First-principles data

- reaction Ru(dmpd)2* → Ru(dmpd)* + dmpd* on Ru(10-11), dmpd: 2,4-dimethylpentadienyl: RPBE//rev-vdW-DF2 (remark: the path may rise further; only an estimate, as no saddle converged; the reactant is unbound in this method, so this means little) activation energy from the adsorbed reactant 0.98 eV